Calculated properties

[LDA] cubic TiTaMo₂ (Fm3̄m): bulk modulus B_0 = 225 GPa